First-principles data

formula	symmetry	system	theory	result
Hf2CdSrO6	R3	-	G0W0 with spin-orbit coupling	calculated bandgap 4.8 eV
CsC2N3	C2	-	r²SCAN+rVV10	V/N 16 Å³ per atom
Sn3Au8Sr3	C2/m	-	DFT (r2SCAN)	net magnetization 0.0 μB per atom
Cr2MnO8	P-1	element: Li	r²SCAN+U	mean binding energy of lithium in the interstices 4.55 eV/atom; average lithium insertion voltage 4.55 V; volume expansion upon Li insertion -4.5 %; energy above competing phases after full Li insertion 19 meV/atom; average Li intercalation voltage 4.55 V